With r²SCAN, we obtain for LuHf₂Pt₃Sn₂Bi (P-4m2, #115) a volume of 22 Å³ per atom.

Calculations on HfSi₂₃O₄₈ (C2/m, #12) with r2SCAN0 yield a magnetic moment of 0.0 μB per atom.